We ran r²SCAN+rVV10 on orthorhombic TlAcCl₄ (space group Pnma, #62) and found that its average Tl Bader charge is 0.76 e, its average Ac Bader charge is 2.27 e and its average Cl Bader charge is -0.76 e. When tetragonal La₂Pd₄InGa₃ (space group P4̄m2, #115) is calculated with r2SCAN, the average La Bader charge is 1.62 e, the average Pd Bader charge is -0.96 e, the average In Bader charge is 0.20 e and the average Ga Bader charge is 0.13 e. We ran r2SCAN on monoclinic AuTeO₄ (space group P2₁/c, #14) and found that its average Au Bader charge is 1.05 e, its average Te Bader charge is 3.38 e and its average O Bader charge is -1.11 e. We ran r²SCAN+rVV10 on rhombohedral Cs₃Cu₃P₂ (space group R3̄m, #166) and found that its average Cs Bader charge is 0.71 e, its average Cu Bader charge is 0.01 e and its average P Bader charge is -1.07 e. We ran r2SCAN on tetragonal Ba₂LaRh₄Sb₃ (space group P4̄m2, #115) and found that its average Ba Bader charge is 1.24 e, its average La Bader charge is 1.27 e, its average Rh Bader charge is -0.78 e and its average Sb Bader charge is -0.21 e. When monoclinic GaSbO₄ (gallium antimonate) (space group P2₁/c, #14) is calculated with r2SCAN, the average Ga Bader charge is 2.06 e, the average Sb Bader charge is 3.12 e and the average O Bader charge is -1.29 e. When LaMgGa3 (space group Cmcm) is calculated with r2SCAN, the average La Bader charge is 1.44 e, the average Mg Bader charge is 1.49 e and the average Ga Bader charge is -0.98 e. When triclinic MgV₆O₅F₁₉ (space group P1, #1) is calculated with r²SCAN+U+rVV10, the average Mg Bader charge is 1.80 e, the average V Bader charge is 2.44 e, the average O Bader charge is -0.87 e and the average F Bader charge is -0.64 e.